Formula  Case  Method  Remark  Total electron-impact ionization cross section at 10 eV [Å²]  Total electron-impact ionization cross section at 12 eV [Å²]  Total electron-impact ionization cross section at 15 eV [Å²]  Total electron-impact ionization cross section at 20 eV [Å²]  Total electron-impact ionization cross section at 30 eV [Å²]  Total electron-impact ionization cross section at 50 eV [Å²]
gaseous BHI2  name: diiodoborane  binary-encounter-Bethe (BEB) theory on Hartree-Fock orbitals with an ωB97M-V threshold  not checked against measurements  0.0934  1.21  3.51  6.74  10.4  12.4
gaseous SeCl(NHMe)  name: chloro(methylamido)selenium  binary-encounter-Bethe (BEB) theory on Hartree-Fock orbitals with an ωB97M-V threshold  not checked against measurements  0.237  0.756  2.14  4.85  8.60  11.6
gaseous SbS2  name: antimony disulfide  binary-encounter-Bethe (BEB) theory on Hartree-Fock orbitals with an ωB97M-V threshold  not checked against measurements; its ionization threshold is unsure  0.182  1.16  3.30  6.27  9.64  11.6
gaseous RuH(PF3)4  name: hydridotetrakis(trifluorophosphine)ruthenium  binary-encounter-Bethe (BEB) theory on Hartree-Fock orbitals with an ωB97M-V threshold  not checked against measurements; Hartree-Fock's electronic state may differ from DFT's  0.166  0.337  1.22  3.36  10.2  18.4
gaseous Hdmap  name: 1-dimethylamino-2-propanol  binary-encounter-Bethe (BEB) theory on Hartree-Fock orbitals with an ωB97M-V threshold  not checked against measurements  0.184  0.513  1.49  4.77  10.3  15.3
gaseous Pt(CO)  name: carbonylplatinum  binary-encounter-Bethe (BEB) theory on Hartree-Fock orbitals with an ωB97M-V threshold  not checked against measurements; its ionization threshold is unsure; Hartree-Fock's electronic state may differ from DFT's  0.140  0.754  2.00  3.81  6.47  8.65
gaseous AlMe2(OAc)  name: (acetato)dimethylaluminium  binary-encounter-Bethe (BEB) theory on Hartree-Fock orbitals with an ωB97M-V threshold  not checked against measurements  0.0420  0.356  1.35  4.51  9.50  13.9
gaseous NbO(NH2)3  name: triamidooxoniobium  binary-encounter-Bethe (BEB) theory on Hartree-Fock orbitals with an ωB97M-V threshold  not checked against measurements; Hartree-Fock's electronic state may differ from DFT's; a structure keeps a stray imaginary mode  0.144  0.512  1.67  4.34  8.30  11.8
gaseous Mo(NtBu)2Me2  name: bis(tert-butylimido)dimethylmolybdenum  binary-encounter-Bethe (BEB) theory on Hartree-Fock orbitals with an ωB97M-V threshold  not checked against measurements; Hartree-Fock's electronic state may differ from DFT's  0.329  1.17  3.86  11.7  23.2  32.9
gaseous StBu  name: tert-butanethiyl radical  binary-encounter-Bethe (BEB) theory on Hartree-Fock orbitals with an ωB97M-V threshold  not checked against measurements  0.149  0.585  1.82  4.90  9.49  13.2
gaseous VO(OiPr)3  name: triisopropoxooxovanadium  binary-encounter-Bethe (BEB) theory on Hartree-Fock orbitals with an ωB97M-V threshold  not checked against measurements; Hartree-Fock's electronic state may differ from DFT's  0.0378  0.259  1.84  8.04  18.3  27.9
gaseous ZnCl(Me-amd)  name: chloro(N,N'-dimethylacetamidinato)zinc  binary-encounter-Bethe (BEB) theory on Hartree-Fock orbitals with an ωB97M-V threshold  not checked against measurements  0.350  0.854  2.60  6.42  12.4  17.8